compound, symmetry, case, theory, remark, result, measured
ordered Na0.5Li0.5C, Imm2, "(010) in-plane biaxial strain of +3%, no out-of-plane cell relaxation", PBE, doubtful, hole conductivity effective mass (directional harmonic mean) 2.051 m0, -
Ba2ZrSnO6, P4/mmm, -, PBE, -, V/N 15 Å³/atom, -
NbWSe2Te2, P-6m2, -1.5% [11-20] uniaxial strain, LDA, -, V/N 22 Å³/atom, -
RbTl2Bi, Fm-3m, -, LAK, -, V/N 39 Å³/atom, -
ordered GeSe0.5Te0.5, Cm, -0.75% [010] uniaxial strain, PBEsol, -, theoretical minimum direct energy gap 0.216 eV, -
In3GaN2As2, R3m, -, SevenNet-l3i5 (machine-learned potential), -, formation energy from the elements 0.1 eV/atom, -
ordered Cd0.5Zn0.5O, P3m1, -0.75% [0001] uniaxial strain, PBEsol, -, V/N 14 Å³/atom, -
titanium, Fm-3m, -, GFN1-xTB (tight binding), -, compression modulus 153 GPa, "Ti (α, P63/mmc): bulk modulus = 108.4 GPa"
PbSiGe2, R3m, -, PBE, -, single-crystal elastic constant C13 27.62 GPa; single-crystal elastic constant C33 91.64 GPa; single-crystal elastic constant C44 25.61 GPa; Voigt-Reuss-Hill Poisson ratio ν_VRH 0.268; vL (polycrystal) 3.804 km s⁻¹; aggregate shear-wave velocity VS 2.143 km s⁻¹, -
SrCd4S5, R-3m, at 6 GPa, MACE-MPA-0 (machine-learned potential), -, V/N 20 Å³/atom, -
Ti3MoSi4, Pmmm, "(010) in-plane biaxial strain of -2.25%, no out-of-plane cell relaxation", PBEsol, without LO-TO splitting, ω_max(Γ) 450 cm^-1, -
GaAlPSb, Pmm2, -, PBEsol, without LO-TO splitting, ω_max(Γ) 396 cm^-1, -
germanium monosulfide, -, "2D sheet, ε_biax = -1.2% in plane", PBE, -, electron effective mass 0.30 m0, -
SrSi6N8, Imm2, -, PET-MAD-S 1.6 (machine-learned potential), -, formation energy from the elements -1.3 eV/atom, -
bromine trifluoride, Cmc2_1, +2% [001] uniaxial strain, PBEsol+D3, -, hole conductivity effective mass (directional harmonic mean) 1.801 m0, -
alpha-quartz silica, -, -, PBE, doubtful: it includes the strain energy of another functional's geometry, formation energy from the elements -2.7 eV/atom, "formation enthalpy = -910.7 kJ/mol (alpha quartz, single crystal, 298.15 K)"
Ta2I, C2/m, -, PBEsol, -, compression modulus 113 GPa, -
CSnO4, C2, -, optB88-vdW, -, electron effective mass 0.44 m0, -
ordered W0.25Mo0.75S2, Imm2, under biaxial strain of -0.8% in the (010) plane, vdW-DF-cx, -, hole conductivity effective mass (directional harmonic mean) 0.711 m0, -
In6SbBi5, Pmm2, under biaxial strain of +1% in the (001) plane, PBE, -, elastic strain energy 1.159 meV/atom; mean in-plane stress (negative in compression) 0.598 GPa, -
Sn4SSeTe2, C2/m, -, PBE, -, V/N 30 Å³/atom, -
Cs2SrZnBr6, I4/m, -, HSE06@PBE, -, theoretical minimum direct energy gap 3.964 eV, -
PdNiB, Pmn2_1, -, LDA (VWN), -, theoretical band gap 0.0 eV, -
3C-silicon carbide, -, shear strain of +2.4% between the [001] and [110] directions, B3LYP, -, theoretical minimum direct energy gap 6.168 eV, "unstrained SiC (3C, F-43m): smallest direct gap = 6.0 eV (298 K)"